* hexagonal HfReS2Se2 (P-6m2), biaxially strained by +2.4% in the (0001) plane: rev-vdW-DF2 cell volume per atom 22.0 Å³ per atom